Calculations on the product complex of the gas-phase abstraction MoH2(EtCp)2 + OH → MoH2(cyclo[C(CHCH3)CHCHCHCH])(EtCp) + H2O (S = 1/2) with ωB97X-D3(BJ) yield a r(C–H) of the scissile bond of 2.90 Å, a MBO(C–H) for the bond broken during the reaction of 0.00, a r(O–H) for the bond made in the reaction of 0.98 Å and a Mayer bond order of the O–H bond formed in the reaction of 0.97. Calculations on the transition state of the gas-phase abstraction V(N(CH3)2)4 + CH3 → V(CH3NCH2)(N(CH3)2)3 + CH4 (on the triplet surface) with ωB97X-D3(BJ) yield a r_C–H (breaking bond) of 1.26 Å, a Mayer bond order for the C-H bond being cleaved of 0.61, an incipient C–H bond distance of 1.48 Å and a Mayer bond order between the bond-forming C and H atoms of 0.42. Calculations on the transition state of the gas-phase abstraction Ir(Me-amd)(CO)2 + OH → Ir(CH3NC(CH2)NCH3)(CO)2 + H2O (doublet path; Me-amd: N,N'-dimethylacetamidinate) with ωB97X-D3(BJ) yield a r_C–H (breaking bond) of 1.47 Å, a Mayer bond order for the C-H bond being cleaved of 0.50, an incipient O–H bond distance of 1.23 Å and a Mayer bond order between the bond-forming O and H atoms of 0.47. Calculations on the transition state of the gas-phase abstraction Sn(CH3)4 + CF3 → Sn(CH2)(CH3)3 + CHF3 (doublet path) with ωB97X-D3(BJ) yield a r_C–H (breaking bond) of 1.30 Å, a Mayer bond order for the C-H bond being cleaved of 0.59, an incipient C–H bond distance of 1.39 Å and a Mayer bond order between the bond-forming C and H atoms of 0.46. Calculations on the product complex of the gas-phase abstraction MoO2(acac)2 + OH → MoO2(CH3C(O)CHC(CH2)O)(acac) + H2O (doublet; acac: acetylacetonate) with ωB97X-D3(BJ) yield a r(C–H) of the scissile bond of 4.74 Å, a MBO(C–H) for the bond broken during the reaction of 0.00, a r(O–H) for the bond made in the reaction of 0.97 Å and a Mayer bond order of the O–H bond formed in the reaction of 1.00. With ωB97X-D3(BJ), we obtain for the reactant complex of the gas-phase abstraction W((CH3)3CN)2(N(CH3)2)2 + CH3 → W(CH3C(CH2)(CH3)N)((CH3)3CN)(N(CH3)2)2 + CH4 (doublet) a r(C–H) of the scissile bond of 1.10 Å, a MBO(C–H) for the bond broken during the reaction of 0.95, a r(C–H) for the bond made in the reaction of 2.87 Å and a Mayer bond order of the C–H bond formed in the reaction of 0.02. With ωB97X-D3(BJ), we obtain for the reactant complex of the gas-phase abstraction Cu(acac)2 + NH2 → Cu(CH3C(O)CHC(CH2)O)(acac) + NH3 (triplet; acac: acetylacetonate) a r(C–H) of the scissile bond of 1.10 Å, a MBO(C–H) for the bond broken during the reaction of 0.95, a r(N–H) for the bond made in the reaction of 3.00 Å and a Mayer bond order of the N–H bond formed in the reaction of 0.00. With ωB97X-D3(BJ), we obtain for the abstraction reaction Ga(C₂H₅)₃ + Cl → Ga(C₂H₄)(C₂H₅)₂ + HCl in the gas phase a C–H interatomic distance for the bond that reacts in the first reactant of 1.10 Å, a first-reactant Mayer bond order for the C–H bond that undergoes reaction of 0.97, a Ga partial charge in the first reactant (Hirshfeld scheme) of 0.50 e and a Hirshfeld charge of the reaction-site C atom in the first reactant of -0.13 e. Calculations on the abstraction reaction Ti(CH₃)Cl₃ + H → Ti(CH₂)Cl₃ + H₂ in the gas phase with ωB97X-D3(BJ) yield a C–H interatomic distance for the bond that reacts in the first reactant of 1.10 Å, a first-reactant Mayer bond order for the C–H bond that undergoes reaction of 0.91, a Ti partial charge in the first reactant (Hirshfeld scheme) of 0.45 e and a C partial charge in the first reactant (Hirshfeld scheme) of -0.24 e. With ωB97X-D3(BJ), we obtain for the transition state of the gas-phase abstraction Sc(acac)3 + H → Sc(CH3C(O)CHC(CH2)O)(acac)2 + H2 (doublet path; acac: acetylacetonate) a r_C–H (breaking bond) of 1.32 Å, a Mayer bond order for the C-H bond being cleaved of 0.51, a d(H–H) of the forming bond of 0.96 Å and a H-H Mayer bond order (forming bond) of 0.48. Calculations on the reactant complex of the gas-phase abstraction Al(CH3)2Cl + F → Al(CH2)(CH3)Cl + HF (doublet) with ωB97X-D3(BJ) yield a r(C–H) of the scissile bond of 1.09 Å, a MBO(C–H) for the bond broken during the reaction of 0.94, a r(F–H) for the bond made in the reaction of 2.92 Å and a Mayer bond order of the F–H bond formed in the reaction of 0.00. With ωB97X-D3(BJ), we obtain for the transition state of the gas-phase oxidative addition Ir(EtCp)(CO) + CH4 → IrH(EtCp)(CH3)(CO) (on the triplet surface) a r_C–H (breaking bond) of 1.58 Å, a Mayer bond order for the C-H bond being cleaved of 0.36, an incipient Ir–C bond distance of 2.23 Å, a Mayer bond order between the bond-forming Ir and C atoms of 0.56, an incipient Ir–H bond distance of 1.60 Å and a Mayer bond order between the bond-forming Ir and H atoms of 0.63. With r²SCAN, we obtain for interstitial C paired with interstitial H in Rh (Fm3̄m, #225) (supercell, N_sites = 108) a C–H interatomic distance (most energetically favourable geometry identified) of 4.67 Å. Calculations on the reactant complex of the gas-phase abstraction Al(CH3CH(CH3)O)(CH3)2 + Cl → Al(CH3C(CH3)O)(CH3)2 + HCl (S = 1/2) with ωB97X-D3(BJ) yield a r(C–H) of the scissile bond of 1.11 Å, a MBO(C–H) for the bond broken during the reaction of 0.92, a r(Cl–H) for the bond made in the reaction of 3.19 Å and a Mayer bond order of the Cl–H bond formed in the reaction of 0.00. With ωB97X-D3(BJ), we obtain for the gas-phase abstraction Al(CH3CH(CH3)O)(CH3)2 + O → Al(CH3CH(CH3)O)(CH2)(CH3) + OH a C–H interatomic distance for the bond that reacts in the first reactant of 1.10 Å, a first-reactant Mayer bond order for the C–H bond that undergoes reaction of 0.93, an Al partial charge in the first reactant (Hirshfeld scheme) of 0.61 e and a Hirshfeld charge of the reaction-site C atom in the first reactant of -0.31 e. Calculations on the gas-phase oxidative addition Mo(CH2CHCH2)Cp(CO) + CH4 → MoH(CH2CHCH2)(CH3)Cp(CO) with ωB97X-D3(BJ) (remark: the path may end in a higher isomer of the product) yield a r(C···H) in the product (cleaved bond) of 3.56 Å, a Mayer bond order (MBO) of the cleaved C–H bond in the product of 0.00, a Mo-C distance in the product (new bond) of 2.25 Å, a MBO of the newly formed Mo–C bond in the product of 0.96, a Mo-H distance in the product (new bond) of 1.67 Å and a MBO of the newly formed Mo–H bond in the product of 0.74. Calculations on the gas-phase abstraction Cu(hfac)(cod) + OH → Cu(cyclo[CH2CH2CHCHCH2CHCHCH])(hfac) + H2O (cod: 1,5-cyclooctadiene, hfac: hexafluoroacetylacetonate) with ωB97X-D3(BJ) yield a C–H interatomic distance for the bond that reacts in the first reactant of 1.10 Å, a first-reactant Mayer bond order for the C–H bond that undergoes reaction of 0.95, a Cu partial charge in the first reactant (Hirshfeld scheme) of 0.42 e and a Hirshfeld charge of the reaction-site C atom in the first reactant of -0.07 e. Calculations on the reactant complex of the gas-phase abstraction Rh(EtCp)(cod) + OH → Rh(cyclo[CH2CH2CHCHCH2CHCHCH])(EtCp) + H2O (doublet; cod: 1,5-cyclooctadiene) with ωB97X-D3(BJ) yield a r(C–H) of the scissile bond of 1.10 Å, a MBO(C–H) for the bond broken during the reaction of 0.91, a r(O–H) for the bond made in the reaction of 2.48 Å and a Mayer bond order of the O–H bond formed in the reaction of 0.03. With r²SCAN, we obtain for interstitial C paired with interstitial H in RuAl (Pm3̄m, #221) (CsCl-type structure, 108-site supercell) a C–H interatomic distance (most energetically favourable geometry identified) of 3.72 Å.